Computed values

crystal; space group; functional; shortest distance from Si to its first shell of neighbours [Å]; longest distance from Si to its first shell of neighbours [Å]
BaAg2SiS2Te2; C2; DFT-HSE06; 2.113; 2.113
MoTiSiGe3; C2; DFT-r2SCAN; 2.535; 3.339